Simulation summary

## monoclinic Ba2YCoO5 (barium yttrium cobalt oxide) (P2_1/c, no. 14)
r2SCAN+U results
Pugh's ductility index (B/G): 2.18
compressional wave velocity: 5.01 km/s
sound velocity vT (shear mode): 2.68 km/s
average sound velocity: 2.99 km/s
TD: 349 K
theoretical minimum κL: 0.89 W/m-K

## tetragonal PrCoSi (praseodymium cobalt silicide) (P4/nmm, no. 129)
DFT-r2SCAN results
remark: metallic, and in good metals electrons carry most of the heat
Pugh's ductility index (B/G): 1.55
compressional wave velocity: 4.18 km/s
sound velocity vT (shear mode): 2.46 km/s
average sound velocity: 2.73 km/s
TD: 302 K
theoretical minimum κL: 0.70 W/m-K

## monoclinic intermetallic Ti4NbZn (C2/m, no. 12)
DFT-r2SCAN results
remark: metallic, and in good metals electrons carry most of the heat
Pugh's ductility index (B/G): 2.46
compressional wave velocity: 5.65 km/s
sound velocity vT (shear mode): 2.90 km/s
average sound velocity: 3.25 km/s
TD: 379 K
theoretical minimum κL: 0.98 W/m-K

## hexagonal Y2Ir3Ge (yttrium iridium germanide) (P6_3/mmc, no. 194)
DFT-r2SCAN results
remark: metallic, and in good metals electrons carry most of the heat
Pugh's ductility index (B/G): 2.25
compressional wave velocity: 4.72 km/s
sound velocity vT (shear mode): 2.50 km/s
average sound velocity: 2.79 km/s
TD: 318 K
theoretical minimum κL: 0.79 W/m-K

## rhombohedral P2TeS6 (R3, no. 146)
r2SCAN+rVV10 results
Pugh's ductility index (B/G): 1.98
compressional wave velocity: 3.49 km/s
sound velocity vT (shear mode): 1.91 km/s
average sound velocity: 2.13 km/s
TD: 221 K
theoretical minimum κL: 0.49 W/m-K

## monoclinic La3BiAsO (P2_1/m, no. 11)
r2SCAN+rVV10 results
remark: metallic, and in good metals electrons carry most of the heat
Pugh's ductility index (B/G): 1.66
compressional wave velocity: 3.86 km/s
sound velocity vT (shear mode): 2.23 km/s
average sound velocity: 2.47 km/s
TD: 236 K
theoretical minimum κL: 0.47 W/m-K

## cubic intermetallic YAgAuAl (F-43m, no. 216)
DFT-r2SCAN results
remark: metallic, and in good metals electrons carry most of the heat
Pugh's ductility index (B/G): 7.29
compressional wave velocity: 3.68 km/s
sound velocity vT (shear mode): 1.25 km/s
average sound velocity: 1.42 km/s
TD: 157 K
theoretical minimum κL: 0.47 W/m-K

## rhombohedral intermetallic BaMg4In2 (R-3m, no. 166)
DFT-r2SCAN results
remark: metallic, and in good metals electrons carry most of the heat
Pugh's ductility index (B/G): 1.96
compressional wave velocity: 3.88 km/s
sound velocity vT (shear mode): 2.14 km/s
average sound velocity: 2.39 km/s
TD: 233 K
theoretical minimum κL: 0.49 W/m-K

## Y4IrGa12 (Im-3m)
DFT-r2SCAN results
remark: metallic, and in good metals electrons carry most of the heat
Pugh's ductility index (B/G): 1.51
compressional wave velocity: 4.83 km/s
sound velocity vT (shear mode): 2.87 km/s
average sound velocity: 3.17 km/s
TD: 358 K
theoretical minimum κL: 0.84 W/m-K

## MgGa2 (P6/mmm)
DFT-r2SCAN results
remark: metallic, and in good metals electrons carry most of the heat
Pugh's ductility index (B/G): 4.37
compressional wave velocity: 3.92 km/s
sound velocity vT (shear mode): 1.64 km/s
average sound velocity: 1.86 km/s
TD: 211 K
theoretical minimum κL: 0.58 W/m-K

## orthorhombic Y4Ni2C5 (yttrium nickel carbide) (Pmm2, no. 25)
DFT-r2SCAN results
remark: metallic, and in good metals electrons carry most of the heat
Pugh's ductility index (B/G): 1.52
compressional wave velocity: 6.78 km/s
sound velocity vT (shear mode): 4.01 km/s
average sound velocity: 4.44 km/s
TD: 546 K
theoretical minimum κL: 1.4 W/m-K

## monoclinic Tl2PbZrS4 (thallium lead zirconium sulfide) (C2/c, no. 15)
r2SCAN+rVV10 results
Pugh's ductility index (B/G): 1.91
compressional wave velocity: 3.48 km/s
sound velocity vT (shear mode): 1.93 km/s
average sound velocity: 2.15 km/s
TD: 218 K
theoretical minimum κL: 0.47 W/m-K

## orthorhombic LaTiN2 (lanthanum titanium nitride) (Pmmn, no. 59)
DFT-r2SCAN results
remark: metallic, and in good metals electrons carry most of the heat
Pugh's ductility index (B/G): 1.98
compressional wave velocity: 6.69 km/s
sound velocity vT (shear mode): 3.68 km/s
average sound velocity: 4.10 km/s
TD: 507 K
theoretical minimum κL: 1.3 W/m-K

## rhombohedral intermetallic Hf3Pt4 (R-3, no. 148)
DFT-r2SCAN results
remark: metallic, and in good metals electrons carry most of the heat
Pugh's ductility index (B/G): 5.04
compressional wave velocity: 3.82 km/s
sound velocity vT (shear mode): 1.51 km/s
average sound velocity: 1.71 km/s
TD: 196 K
theoretical minimum κL: 0.56 W/m-K

## NiCu3 (P-6m2)
DFT-r2SCAN results
remark: metallic, and in good metals electrons carry most of the heat
Pugh's ductility index (B/G): 2.74
compressional wave velocity: 5.33 km/s
sound velocity vT (shear mode): 2.64 km/s
average sound velocity: 2.96 km/s
TD: 395 K
theoretical minimum κL: 1.2 W/m-K

## tetragonal Ba2Pd4SnGe3 (barium palladium tin germanide) (P-4m2, no. 115)
DFT-r2SCAN results
remark: metallic, and in good metals electrons carry most of the heat
Pugh's ductility index (B/G): 3.13
compressional wave velocity: 3.81 km/s
sound velocity vT (shear mode): 1.80 km/s
average sound velocity: 2.03 km/s
TD: 216 K
theoretical minimum κL: 0.53 W/m-K

## monoclinic intermetallic Ti4Rh2In5 (P2/m, no. 10)
DFT-r2SCAN results
remark: metallic, and in good metals electrons carry most of the heat
Pugh's ductility index (B/G): 1.93
compressional wave velocity: 4.82 km/s
sound velocity vT (shear mode): 2.67 km/s
average sound velocity: 2.97 km/s
TD: 333 K
theoretical minimum κL: 0.80 W/m-K

## hexagonal intermetallic BaRh2In9 (P6/mmm, no. 191)
DFT-r2SCAN results
remark: metallic, and in good metals electrons carry most of the heat
Pugh's ductility index (B/G): 1.95
compressional wave velocity: 3.74 km/s
sound velocity vT (shear mode): 2.06 km/s
average sound velocity: 2.30 km/s
TD: 235 K
theoretical minimum κL: 0.52 W/m-K

## MgSb4Se7 (C2/m)
r2SCAN+rVV10 results
Pugh's ductility index (B/G): 1.66
compressional wave velocity: 3.22 km/s
sound velocity vT (shear mode): 1.86 km/s
average sound velocity: 2.06 km/s
TD: 205 K
theoretical minimum κL: 0.43 W/m-K

## orthorhombic Ba2Sn3Sb6 (barium tin antimonide) (Pnma, no. 62)
r2SCAN+rVV10 results
Pugh's ductility index (B/G): 1.54
compressional wave velocity: 3.20 km/s
sound velocity vT (shear mode): 1.89 km/s
average sound velocity: 2.09 km/s
TD: 193 K
theoretical minimum κL: 0.37 W/m-K

## monoclinic Pt2Bi3Sb (platinum bismuth antimonide) (P2_1, no. 4)
r2SCAN+rVV10 results
remark: metallic, and in good metals electrons carry most of the heat
Pugh's ductility index (B/G): 2.43
compressional wave velocity: 3.53 km/s
sound velocity vT (shear mode): 1.82 km/s
average sound velocity: 2.04 km/s
TD: 208 K
theoretical minimum κL: 0.47 W/m-K

## cubic intermetallic TiRuZn4 (F-43m, no. 216)
DFT-r2SCAN results
Pugh's ductility index (B/G): 1.71
compressional wave velocity: 5.81 km/s
sound velocity vT (shear mode): 3.33 km/s
average sound velocity: 3.70 km/s
TD: 462 K
theoretical minimum κL: 1.2 W/m-K

## Ca4SiAs (P4/mmm)
DFT-r2SCAN results
remark: metallic, and in good metals electrons carry most of the heat
Pugh's ductility index (B/G): 1.56
compressional wave velocity: 5.59 km/s
sound velocity vT (shear mode): 3.29 km/s
average sound velocity: 3.64 km/s
TD: 352 K
theoretical minimum κL: 0.71 W/m-K

## orthorhombic intermetallic V2Pd6Cu (Fmmm, no. 69)
DFT-r2SCAN results
remark: metallic, and in good metals electrons carry most of the heat
Pugh's ductility index (B/G): 2.66
compressional wave velocity: 5.06 km/s
sound velocity vT (shear mode): 2.53 km/s
average sound velocity: 2.84 km/s
TD: 348 K
theoretical minimum κL: 0.96 W/m-K